Q: What does DFT (LDA) give for Al2 B2 Ga1 Sb5 in R3m, rhombohedral (remark: doubtful: it includes the strain energy of another functional's geometry)?
A: The E_f is 0.23 eV atom⁻¹.

Q: What does DFT (r2SCAN) give for Ag1 Cd2 Ga1 Te4 in I4̄2m, tetragonal?
A: The E_f is -0.45 eV atom⁻¹.

Q: What does DFT (PBEsol) give for Al2 Ca2 Mg1 Se6 in P1, triclinic?
A: The E_f is -1.19 eV atom⁻¹.

Task: estimate the DFT (LDA) result for Ag1 Pd1 in P6̄m2, hexagonal.
Answer: E_f -0.05 eV atom⁻¹

Q: What does MACE-MPA-0 (machine-learned potential) give for 3R-CuAlO₂?
A: The E_f is -2.21 eV atom⁻¹.

Task: estimate the r2SCAN+SOC result for La2Ir2GeSi in P4mm.
Answer: E_f -0.93 eV atom⁻¹

Task: estimate the hybrid DFT (HSE06) result for Ta2MoVC4 in Pmm2 (remark: doubtful: it includes the strain energy of another functional's geometry).
Answer: E_f -0.17 eV atom⁻¹

Task: estimate the DFT (PBEsol) result for Au4 Hf1 Mn1 in P4/mmm, tetragonal.
Answer: E_f -0.32 eV atom⁻¹

Q: What does PET-OMAD-S+D3(BJ) (machine-learned potential) give for Ba4 Mg1 S5 in R3̄m, rhombohedral?
A: The E_f is -2.06 eV atom⁻¹.

Task: estimate the DFT (r2SCAN) result for Mg3 Se5 Te1 Zn3 in P3m1, trigonal.
Answer: E_f -1.05 eV atom⁻¹

Task: estimate the vdW-DF-C09 result for K2SCl6 in Fm-3m.
Answer: E_f -1.56 eV atom⁻¹

Q: What does DFT (r2SCAN) give for Mg1 O5 Ti1 Zr1 in Cmc2₁, orthorhombic?
A: The E_f is -3.37 eV atom⁻¹.